Computed values

Rh2CuB in Cmcm | DFT-r2SCAN | unscreened plasma energy of free electrons: 4.64 eV | least unscreened plasma energy over polarisations: 3.45 eV | lowest plasmon: 22.92 eV | sunlight absorbed by an opaque piece: 40 % | daylight through a 10 nm film: 19 % | width of hyperbolic range: 0.00 eV
Y4RuIr2 in R-3m | DFT-r2SCAN | unscreened plasma energy of free electrons: 3.44 eV | least unscreened plasma energy over polarisations: 3.13 eV | lowest plasmon: 12.00 eV | plasmonic quality −ε1/ε2 at 633 nm: 0.26 | sunlight absorbed by an opaque piece: 44 % | daylight through a 10 nm film: 34 %
Fe4Al2C in I41/amd | DFT-r2SCAN | unscreened plasma energy of free electrons: 2.03 eV | lowest plasmon: 17.53 eV | sunlight absorbed by an opaque piece: 49 % | daylight through a 10 nm film: 27 % | mean interband ε2 from 800 to 2500 nm: 31
Ba2Pt6SnP (barium platinum tin phosphide) in C2/m | DFT-r2SCAN | unscreened plasma energy of free electrons: 3.50 eV | least unscreened plasma energy over polarisations: 2.61 eV | lowest plasmon: 11.57 eV | sunlight absorbed by an opaque piece: 46 % | daylight through a 10 nm film: 26 % | width of hyperbolic range: 0.00 eV
intermetallic WNi4Pd in F-43m | DFT-r2SCAN | unscreened plasma energy of free electrons: 3.27 eV | lowest plasmon: 9.41 eV | plasmonic quality −ε1/ε2 at 633 nm: 0.01 | sunlight absorbed by an opaque piece: 33 % | daylight through a 10 nm film: 11 % | mean interband ε2 from 800 to 2500 nm: 73
Ti4C3 in R-3m | DFT-r2SCAN | unscreened plasma energy of free electrons: 2.87 eV | least unscreened plasma energy over polarisations: 2.38 eV | lowest plasmon: 12.40 eV | sunlight absorbed by an opaque piece: 49 % | daylight through a 10 nm film: 27 % | width of hyperbolic range: 0.00 eV
intermetallic SrMg2Cu4 in I4/mcm | DFT-r2SCAN | unscreened plasma energy of free electrons: 5.18 eV | least unscreened plasma energy over polarisations: 4.76 eV | lowest plasmon: 10.44 eV | plasmonic quality −ε1/ε2 at 633 nm: 1.2 | sunlight absorbed by an opaque piece: 27 % | daylight through a 10 nm film: 39 %
Ca2Zn5Al in Cmcm | DFT-r2SCAN | unscreened plasma energy of free electrons: 4.22 eV | least unscreened plasma energy over polarisations: 3.33 eV | lowest plasmon: 12.07 eV | plasmonic quality −ε1/ε2 at 633 nm: 0.82 | sunlight absorbed by an opaque piece: 29 % | daylight through a 10 nm film: 31 %
intermetallic Ho2Pt in Pnma | DFT-r2SCAN | unscreened plasma energy of free electrons: 2.68 eV | least unscreened plasma energy over polarisations: 1.95 eV | lowest plasmon: 13.52 eV | sunlight absorbed by an opaque piece: 48 % | daylight through a 10 nm film: 27 % | width of hyperbolic range: 0.00 eV
intermetallic CaMg2Cu2Sn2 in R-3m | DFT-r2SCAN | unscreened plasma energy of free electrons: 4.11 eV | least unscreened plasma energy over polarisations: 3.39 eV | lowest plasmon: 0.99 eV | width of clear window above plasmon: 0.00 eV | sunlight absorbed by an opaque piece: 51 % | daylight through a 10 nm film: 23 %
intermetallic SrAg4Al9 in I4/mcm | DFT-r2SCAN | unscreened plasma energy of free electrons: 4.46 eV | least unscreened plasma energy over polarisations: 3.97 eV | lowest plasmon: 13.98 eV | plasmonic quality −ε1/ε2 at 633 nm: 0.60 | sunlight absorbed by an opaque piece: 26 % | daylight through a 10 nm film: 16 %
Nb5Ru6Pd in Immm | DFT-r2SCAN | unscreened plasma energy of free electrons: 2.55 eV | least unscreened plasma energy over polarisations: 2.35 eV | lowest plasmon: 10.77 eV | sunlight absorbed by an opaque piece: 39 % | daylight through a 10 nm film: 10 % | width of hyperbolic range: 0.00 eV
CaAu9Bi2 in R-3m | DFT-r2SCAN | unscreened plasma energy of free electrons: 3.97 eV | lowest plasmon: 10.82 eV | plasmonic quality −ε1/ε2 at 633 nm: 0.13 | sunlight absorbed by an opaque piece: 39 % | daylight through a 10 nm film: 23 % | width of hyperbolic range: 0.00 eV
intermetallic BaPtSn in C2/m | DFT-r2SCAN | unscreened plasma energy of free electrons: 3.23 eV | least unscreened plasma energy over polarisations: 1.96 eV | lowest plasmon: 11.00 eV | sunlight absorbed by an opaque piece: 50 % | daylight through a 10 nm film: 40 % | width of hyperbolic range: 0.00 eV
Y8GeSb4Se3 in R-3m | r2SCAN+rVV10 | unscreened plasma energy of free electrons: 3.48 eV | lowest plasmon: 15.54 eV | sunlight absorbed by an opaque piece: 63 % | daylight through a 10 nm film: 44 % | width of hyperbolic range: 0.00 eV | mean interband ε2 from 800 to 2500 nm: 5.0
La2Rh2AuSi3 (lanthanum rhodium gold silicide) in Amm2 | DFT-r2SCAN | unscreened plasma energy of free electrons: 3.25 eV | least unscreened plasma energy over polarisations: 2.81 eV | lowest plasmon: 14.75 eV | sunlight absorbed by an opaque piece: 49 % | daylight through a 10 nm film: 33 % | width of hyperbolic range: 0.00 eV
intermetallic Sr2Cu3 in Cmcm | DFT-r2SCAN | unscreened plasma energy of free electrons: 4.21 eV | least unscreened plasma energy over polarisations: 3.71 eV | lowest plasmon: 6.80 eV | plasmonic quality −ε1/ε2 at 633 nm: 0.51 | sunlight absorbed by an opaque piece: 38 % | daylight through a 10 nm film: 40 %
intermetallic HfRhAu2 in Pmmn | DFT-r2SCAN | unscreened plasma energy of free electrons: 4.07 eV | least unscreened plasma energy over polarisations: 3.21 eV | lowest plasmon: 12.12 eV | sunlight absorbed by an opaque piece: 47 % | daylight through a 10 nm film: 24 % | width of hyperbolic range: 0.00 eV
La4BiSb2Te in P2/m | r2SCAN+rVV10 | unscreened plasma energy of free electrons: 3.04 eV | lowest plasmon: 0.86 eV | width of clear window above plasmon: 0.23 eV | sunlight absorbed by an opaque piece: 64 % | daylight through a 10 nm film: 39 % | width of hyperbolic range: 0.00 eV
intermetallic Sc6RhZn5 in Cmmm | DFT-r2SCAN | unscreened plasma energy of free electrons: 3.48 eV | least unscreened plasma energy over polarisations: 3.16 eV | lowest plasmon: 13.47 eV | plasmonic quality −ε1/ε2 at 633 nm: 0.02 | sunlight absorbed by an opaque piece: 46 % | daylight through a 10 nm film: 33 %
Y4BiTe2Se in P2/m | r2SCAN+rVV10 | unscreened plasma energy of free electrons: 3.46 eV | least unscreened plasma energy over polarisations: 3.01 eV | lowest plasmon: 15.69 eV | sunlight absorbed by an opaque piece: 56 % | daylight through a 10 nm film: 57 % | width of hyperbolic range: 0.00 eV
VCuSb (vanadium copper antimonide) in P4/nmm | DFT-r2SCAN | unscreened plasma energy of free electrons: 3.91 eV | least unscreened plasma energy over polarisations: 2.05 eV | lowest plasmon: 16.74 eV | sunlight absorbed by an opaque piece: 49 % | daylight through a 10 nm film: 24 % | width of hyperbolic range: 0.00 eV
intermetallic Cu5Ga4 in P-1 | DFT-r2SCAN | unscreened plasma energy of free electrons: 7.85 eV | least unscreened plasma energy over polarisations: 6.59 eV | lowest plasmon: 15.40 eV | plasmonic quality −ε1/ε2 at 633 nm: 1.2 | sunlight absorbed by an opaque piece: 21 % | daylight through a 10 nm film: 23 %
intermetallic CoPt3 in R-3m | DFT-r2SCAN | unscreened plasma energy of free electrons: 7.20 eV | least unscreened plasma energy over polarisations: 4.67 eV | plasmonic quality −ε1/ε2 at 633 nm: 0.82 | sunlight absorbed by an opaque piece: 25 % | daylight through a 10 nm film: 20 % | width of hyperbolic range: 0.00 eV
intermetallic Zr2Cu2Sn in P4/mbm | DFT-r2SCAN | unscreened plasma energy of free electrons: 2.19 eV | least unscreened plasma energy over polarisations: 2.06 eV | lowest plasmon: 15.74 eV | sunlight absorbed by an opaque piece: 45 % | daylight through a 10 nm film: 23 % | width of hyperbolic range: 0.00 eV
intermetallic Fe3Co in Imma | DFT-r2SCAN | unscreened plasma energy of free electrons: 6.26 eV | least unscreened plasma energy over polarisations: 6.09 eV | lowest plasmon: 7.05 eV | plasmonic quality −ε1/ε2 at 633 nm: 0.12 | sunlight absorbed by an opaque piece: 38 % | daylight through a 10 nm film: 24 %
intermetallic Zr3TiAl8 in R3m | DFT-r2SCAN | unscreened plasma energy of free electrons: 1.85 eV | lowest plasmon: 16.48 eV | sunlight absorbed by an opaque piece: 42 % | daylight through a 10 nm film: 17 % | width of hyperbolic range: 0.00 eV | mean interband ε2 from 800 to 2500 nm: 39
intermetallic La3CuAu3 in Imm2 | DFT-r2SCAN | unscreened plasma energy of free electrons: 3.21 eV | least unscreened plasma energy over polarisations: 2.71 eV | lowest plasmon: 11.62 eV | plasmonic quality −ε1/ε2 at 633 nm: 0.70 | sunlight absorbed by an opaque piece: 38 % | daylight through a 10 nm film: 41 %
Ca3Cu2Ga4 in C2/m | DFT-r2SCAN | unscreened plasma energy of free electrons: 3.63 eV | least unscreened plasma energy over polarisations: 2.97 eV | lowest plasmon: 12.70 eV | plasmonic quality −ε1/ε2 at 633 nm: 0.35 | sunlight absorbed by an opaque piece: 39 % | daylight through a 10 nm film: 28 %
Y5InSn2 in I4/mcm | DFT-r2SCAN | unscreened plasma energy of free electrons: 1.64 eV | least unscreened plasma energy over polarisations: 1.53 eV | lowest plasmon: 13.15 eV | plasmonic quality −ε1/ε2 at 633 nm: 0.03 | sunlight absorbed by an opaque piece: 50 % | daylight through a 10 nm film: 37 %
intermetallic MgZnSn2 in P4/mmm | DFT-r2SCAN | unscreened plasma energy of free electrons: 9.87 eV | least unscreened plasma energy over polarisations: 8.81 eV | lowest plasmon: 13.03 eV | plasmonic quality −ε1/ε2 at 633 nm: 1.7 | sunlight absorbed by an opaque piece: 14 % | daylight through a 10 nm film: 16 %
intermetallic Ag8ZnAl2 in C2/m | DFT-r2SCAN | unscreened plasma energy of free electrons: 7.14 eV | least unscreened plasma energy over polarisations: 6.69 eV | plasmonic quality −ε1/ε2 at 633 nm: 1.7 | sunlight absorbed by an opaque piece: 20 % | daylight through a 10 nm film: 35 % | width of hyperbolic range: 0.00 eV